Calculated properties

MoSi2 (space group I4/mmm), free-standing 1.19 nm thick (101) film, 12 atomic layers, both faces Si-terminated and cut 0.99 Å above the next Mo layer, with 7.4 H atoms/nm² adsorbed in an ordered layer on the top face, 300 K, current along [1-1-1] / PBEsol on rescaled r2SCAN geometries (remark: not checked against measurements) / ballistic-limit G/W 4.54 G₀/nm / ballistic conductance per unit cross-sectional area 0.298 ×10¹⁵ S/m² / ballistic G/A as a fraction of the bulk value 1.91 / conductivity ratio σ/σ_bulk assuming equal, constant relaxation times 1.03 / G_bal/G_bal,clean along the same crystal direction 0.718
OsAl (space group Pm-3m), free-standing 1.12 nm thick (111) film, 13 atomic planes, both outermost planes Al, [1-21] transport at 300 K / PBEsol on rescaled r2SCAN geometries (remark: not checked against measurements) / ballistic-limit G/W 11.3 G₀/nm / ballistic conductance per unit cross-sectional area 0.782 ×10¹⁵ S/m² / ballistic G/A as a fraction of the bulk value 0.567 / conductivity ratio σ/σ_bulk assuming equal, constant relaxation times 0.290
NbAs (space group I41md), free-standing 0.68 nm thick (112) film, [1-10] transport at 300 K, asymmetrically terminated film of 6 atomic planes, Nb-terminated top side decorated with ordered H adatoms at an areal density of 3.2 nm⁻² / r2SCAN meta-GGA (remark: not checked against measurements; magnetic here, unlike the bulk, perhaps spuriously; functionals differ widely on its moments) / ballistic Landauer conductance per unit width at μ − E_F = -0.2 eV 1.57 G₀/nm / ballistic Landauer conductance per unit width at μ − E_F = -0.1 eV 0.834 G₀/nm / ballistic Landauer conductance per unit width at μ − E_F = +0.1 eV 1.18 G₀/nm / ballistic Landauer conductance per unit width at μ − E_F = +0.2 eV 2.01 G₀/nm
TiSi2 (space group Cmcm), free-standing 2.93 nm thick (010) film, 21 atomic layers, both faces Si-terminated and cut 1.99 Å above the next Ti layer, 300 K, current along [001] / r2SCAN meta-GGA (remark: not checked against measurements) / ballistic Landauer conductance per unit width at μ − E_F = -0.2 eV 17.0 G₀/nm / ballistic Landauer conductance per unit width at μ − E_F = -0.1 eV 16.5 G₀/nm / ballistic Landauer conductance per unit width at μ − E_F = +0.1 eV 15.8 G₀/nm / ballistic Landauer conductance per unit width at μ − E_F = +0.2 eV 15.8 G₀/nm
Cu3Al (space group Pmmn), free-standing 1.34 nm thick (001) film, 12 atomic planes, both surfaces mixed Al-Cu, terminating cut 0.77 Å above the next Cu plane, b longer than a, at 300 K, conduction along [100] / RPBE on rescaled r2SCAN geometries (remark: not checked against measurements) / ballistic Landauer conductance per unit width at μ − E_F = -0.2 eV 14.1 G₀/nm / ballistic Landauer conductance per unit width at μ − E_F = -0.1 eV 14.3 G₀/nm / ballistic Landauer conductance per unit width at μ − E_F = +0.1 eV 15.2 G₀/nm / ballistic Landauer conductance per unit width at μ − E_F = +0.2 eV 14.7 G₀/nm
Cu2Al3 (space group P-3m1), free-standing 0.41 nm thick (11-20) film, conduction along [1-100] at 300 K, 2 atomic planes thick / RPBE on rescaled r2SCAN geometries (remark: not checked against measurements) / ballistic Landauer conductance per unit width at μ − E_F = -0.2 eV 4.00 G₀/nm / ballistic Landauer conductance per unit width at μ − E_F = -0.1 eV 4.05 G₀/nm / ballistic Landauer conductance per unit width at μ − E_F = +0.1 eV 4.07 G₀/nm / ballistic Landauer conductance per unit width at μ − E_F = +0.2 eV 3.90 G₀/nm
CuAl2 (space group I4/mcm), free-standing 1.12 nm thick (101) film, 18 atomic layers, both faces Al-terminated and cut 0.34 Å above the next Cu layer, with 4.3 N atoms/nm² adsorbed in an ordered layer on the top face, 300 K, current along [1-1-1] / PBEsol on rescaled r2SCAN geometries (remark: not checked against measurements; partly reconstructed from the ideal cut) / ballistic-limit G/W 6.34 G₀/nm / ballistic conductance per unit cross-sectional area 0.436 ×10¹⁵ S/m² / ballistic G/A as a fraction of the bulk value 0.444 / conductivity ratio σ/σ_bulk assuming equal, constant relaxation times 0.258
Ti (space group P63/mmc), free-standing 0.23 nm thick (0001) film, 1 atom thick, at 300 K, current in the [1-100] direction / PBEsol on rescaled r2SCAN geometries (remark: not checked against measurements) / ballistic Landauer conductance per unit width at μ − E_F = -0.2 eV 5.21 G₀/nm / ballistic Landauer conductance per unit width at μ − E_F = -0.1 eV 5.42 G₀/nm / ballistic Landauer conductance per unit width at μ − E_F = +0.1 eV 6.31 G₀/nm / ballistic Landauer conductance per unit width at μ − E_F = +0.2 eV 6.85 G₀/nm
NbSi2 (space group P6222), free-standing 1.13 nm thick (10-11) film, 29 atomic layers, both faces Si-terminated and cut 0.67 Å above the next Si layer, 300 K, current along [1-210] / RPBE on rescaled r2SCAN geometries (remark: not checked against measurements; partly reconstructed from the ideal cut) / ballistic-limit G/W 2.25 G₀/nm / ballistic conductance per unit cross-sectional area 0.153 ×10¹⁵ S/m² / ballistic G/A as a fraction of the bulk value 0.432 / conductivity ratio σ/σ_bulk assuming equal, constant relaxation times 0.213
W2N (space group I41/amd), free-standing 0.38 nm thick (101) film, 6-atomic-layer slab, W-terminated on both sides, each cut 0.94 Å above the next N/W layer, transport along [1-1-1] at 300 K / r2SCAN meta-GGA (remark: not checked against measurements) / ballistic Landauer conductance per unit width at μ − E_F = -0.2 eV 4.84 G₀/nm / ballistic Landauer conductance per unit width at μ − E_F = -0.1 eV 4.81 G₀/nm / ballistic Landauer conductance per unit width at μ − E_F = +0.1 eV 4.71 G₀/nm / ballistic Landauer conductance per unit width at μ − E_F = +0.2 eV 4.79 G₀/nm
Mo2N (space group I41/amd), free-standing 0.4 nm thick (001) film, 6 atomic layers, 300 K, current along the less conductive in-plane <100> axis / RPBE on rescaled r2SCAN geometries (remark: not checked against measurements) / ballistic Landauer conductance per unit width at μ − E_F = -0.1 eV 1.19 G₀/nm
NbP (space group I41md), free-standing 0.66 nm thick (112) film, [11-1] transport at 300 K, asymmetrically terminated film of 6 atomic planes, Nb-terminated top side decorated with ordered F adatoms at an areal density of 3.4 nm⁻² / r2SCAN meta-GGA (remark: not checked against measurements; magnetic here, unlike the bulk, perhaps spuriously; functionals differ widely on its moments; another spin state competes) / ballistic-limit G/W 1.60 G₀/nm / ballistic conductance per unit cross-sectional area 0.188 ×10¹⁵ S/m² / ballistic G/A as a fraction of the bulk value 5.32 / conductivity ratio σ/σ_bulk assuming equal, constant relaxation times 2.37 / ratio of majority-spin to total ballistic conductance 60 % / G_bal/G_bal,clean along the same crystal direction 1.24
TaP (space group I41md), free-standing 1.83 nm thick (100) film, conduction along [001] at 300 K, 11 atomic planes thick / r2SCAN meta-GGA (remark: not checked against measurements; magnetic here, unlike the bulk, perhaps spuriously; functionals differ widely on its moments; very sensitive to the Fermi level) / ballistic-limit G/W 1.62 G₀/nm / ballistic conductance per unit cross-sectional area 0.0687 ×10¹⁵ S/m² / ballistic G/A as a fraction of the bulk value 2.92 / conductivity ratio σ/σ_bulk assuming equal, constant relaxation times 1.61 / ratio of majority-spin to total ballistic conductance 63 %
Pt2Si (space group I4/mmm), free-standing 0.41 nm thick (112) film, conduction along [1-10] at 300 K, 2 atomic planes thick / r2SCAN meta-GGA (remark: not checked against measurements) / ballistic-limit G/W 3.41 G₀/nm / ballistic conductance per unit cross-sectional area 0.648 ×10¹⁵ S/m² / ballistic G/A as a fraction of the bulk value 1.20 / conductivity ratio σ/σ_bulk assuming equal, constant relaxation times 0.698
PtAl2 (space group Fm-3m), free-standing 1.25 nm thick (110) film, conduction along [1-10] at 300 K, 6 atomic planes thick / r2SCAN meta-GGA (remark: not checked against measurements) / ballistic Landauer conductance per unit width at μ − E_F = -0.2 eV 9.96 G₀/nm / ballistic Landauer conductance per unit width at μ − E_F = -0.1 eV 10.1 G₀/nm / ballistic Landauer conductance per unit width at μ − E_F = +0.1 eV 10.5 G₀/nm / ballistic Landauer conductance per unit width at μ − E_F = +0.2 eV 10.6 G₀/nm
Al3Ti (space group I4/mmm), free-standing 3.21 nm thick (001) film, D022 structure, 15 atomic layers, both faces Al-terminated, 300 K, current along [010] / PBEsol on rescaled r2SCAN geometries (remark: not checked against measurements) / ballistic Landauer conductance per unit width at μ − E_F = -0.2 eV 20.0 G₀/nm / ballistic Landauer conductance per unit width at μ − E_F = -0.1 eV 17.6 G₀/nm / ballistic Landauer conductance per unit width at μ − E_F = +0.1 eV 15.9 G₀/nm / ballistic Landauer conductance per unit width at μ − E_F = +0.2 eV 15.4 G₀/nm
Ta2Si (space group I4/mcm), free-standing 0.73 nm thick (110) film, [001] transport at 300 K, 7 atomic layers, two Ta-terminated surfaces with an as-cut outer Ta–Si interlayer distance of 0.75 Å / r2SCAN meta-GGA (remark: not checked against measurements) / ballistic-limit G/W 5.59 G₀/nm / ballistic conductance per unit cross-sectional area 0.595 ×10¹⁵ S/m² / ballistic G/A as a fraction of the bulk value 1.15 / conductivity ratio σ/σ_bulk assuming equal, constant relaxation times 1.08
RhSi (space group Pnma), free-standing 1.91 nm thick (001) film, [010] transport at 300 K, 24 atomic layers, two Si-terminated surfaces with an as-cut outer Si–Rh interlayer distance of 0.93 Å / RPBE on rescaled r2SCAN geometries (remark: not checked against measurements) / ballistic Landauer conductance per unit width at μ − E_F = -0.2 eV 8.84 G₀/nm / ballistic Landauer conductance per unit width at μ − E_F = -0.1 eV 7.50 G₀/nm / ballistic Landauer conductance per unit width at μ − E_F = +0.1 eV 12.6 G₀/nm / ballistic Landauer conductance per unit width at μ − E_F = +0.2 eV 14.5 G₀/nm
Al3Hf (space group I4/mmm), free-standing 0.7 nm thick (112) film, D0₂₂ structure, 3 atomic layers, 300 K, current along [11-1] / PBEsol on rescaled r2SCAN geometries (remark: not checked against measurements) / ballistic Landauer conductance per unit width at μ − E_F = -0.2 eV 3.98 G₀/nm / ballistic Landauer conductance per unit width at μ − E_F = -0.1 eV 4.25 G₀/nm / ballistic Landauer conductance per unit width at μ − E_F = +0.1 eV 4.00 G₀/nm / ballistic Landauer conductance per unit width at μ − E_F = +0.2 eV 4.53 G₀/nm
Ag (space group Fm-3m), free-standing 0.71 nm thick (111) film, slab of 3 atomic layers, ordered Cl adlayer (6.9 atoms/nm²) on the top surface, 300 K, transport along [1-21] / r2SCAN meta-GGA (remark: not checked against measurements; the adsorbed atoms are so close that they probably repel and overlap) / ballistic-limit G/W 7.14 G₀/nm / ballistic conductance per unit cross-sectional area 0.778 ×10¹⁵ S/m² / ballistic G/A as a fraction of the bulk value 0.897 / conductivity ratio σ/σ_bulk assuming equal, constant relaxation times 0.596 / G_bal/G_bal,clean along the same crystal direction 0.854
Al3Zr (space group I4/mmm), free-standing 2 nm thick (101) film, D0_23 structure, 41-layer slab, both surfaces Al-terminated, cut plane 0.49 Å above the next Al layer, T = 300 K, current along [1-1-1] / PBEsol on rescaled r2SCAN geometries (remark: not checked against measurements) / ballistic Landauer conductance per unit width at μ − E_F = -0.2 eV 6.09 G₀/nm / ballistic Landauer conductance per unit width at μ − E_F = -0.1 eV 6.74 G₀/nm / ballistic Landauer conductance per unit width at μ − E_F = +0.1 eV 4.99 G₀/nm / ballistic Landauer conductance per unit width at μ − E_F = +0.2 eV 4.56 G₀/nm
HfSi2 (space group Cmcm), free-standing 0.97 nm thick (010) film, [001] transport at 300 K, 6 atomic layers, two Si-terminated surfaces with an as-cut outer Si–Hf interlayer distance of 2.10 Å / PBEsol on rescaled r2SCAN geometries (remark: not checked against measurements) / ballistic-limit G/W 10.0 G₀/nm / ballistic conductance per unit cross-sectional area 0.803 ×10¹⁵ S/m² / ballistic G/A as a fraction of the bulk value 1.90 / conductivity ratio σ/σ_bulk assuming equal, constant relaxation times 1.39
PtSi (space group Pnma), free-standing 1.45 nm thick (010) film, conduction along [100] at 300 K, 8 atomic planes thick / r2SCAN meta-GGA (remark: not checked against measurements) / ballistic Landauer conductance per unit width at μ − E_F = -0.2 eV 7.88 G₀/nm / ballistic Landauer conductance per unit width at μ − E_F = -0.1 eV 7.75 G₀/nm / ballistic Landauer conductance per unit width at μ − E_F = +0.1 eV 8.23 G₀/nm / ballistic Landauer conductance per unit width at μ − E_F = +0.2 eV 7.27 G₀/nm
TaN (space group Fm-3m), free-standing 1.32 nm thick (100) film, conduction along [001] at 300 K, 6 atomic planes thick / PBEsol + non-self-consistent spin-orbit coupling on rescaled r2SCAN geometries (remark: not checked against measurements) / ballistic-limit G/W 16.9 G₀/nm / ballistic conductance per unit cross-sectional area 0.996 ×10¹⁵ S/m² / ballistic G/A as a fraction of the bulk value 0.706 / conductivity ratio σ/σ_bulk assuming equal, constant relaxation times 0.553